Computed values

When the reaction RuCp2 → C10H9Ru* + H* (by C-H scission; RuCp2 = bis(cyclopentadienyl)ruthenium) at a full inhibitor layer of butanethiol (bound by BuSH → C4H9S* + ½ H2; 5.7 per nm²), less one molecule per cell, on pristine Ru(0001) (1.57 nm² cell) is calculated with r2SCAN+rVV10 (remark: an unconfirmed saddle), the r‡(C–H) for the reacting atoms is 1.62 angstrom, the r‡(H–Ru) for the reacting atoms is 1.75 angstrom and the r‡(C–Ru) for the reacting atoms is 2.12 angstrom.
When a N atom occupying an O lattice site (NO) in tetragonal rutile tin dioxide (charge +1, spin 1, about Cs symmetry, nucleus: Sn with 6 O at 2.06 to 2.08 Å, 3.6 Å from the atom with the most spin) is calculated with hybrid DFT (HSE06) (remark: this charge is never the stable one; the isotropic part lacks core polarization), the smallest-magnitude principal value of the ¹¹⁹Sn hyperfine tensor is 25.9 MHz, the ¹¹⁹Sn hyperfine A-tensor eigenvalue with the second-largest absolute value is 27.9 MHz and the largest-magnitude principal value of the ¹¹⁹Sn hyperfine tensor is 28.3 MHz.